orthorhombic CsCNS(100) slab [Pnma], 12.3 Å thick
functional: r²SCAN
ionization energy: 5.78 eV

orthorhombic Cd3SSe2(010) slab [Imm2], 19.1 Å thick
functional: HSE06@PBE
ionization energy: 6.33 eV

HfO2 [Pca21], (100) surface, 10.4 Å film
functional: GGA-PBEsol
ionization energy: 7.18 eV

rhombohedral Bi2SSeTe [R3m], two-dimensional crystal, 1L nanosheet
functional: LDA
remark: doubtful
ionization energy: 6.01 eV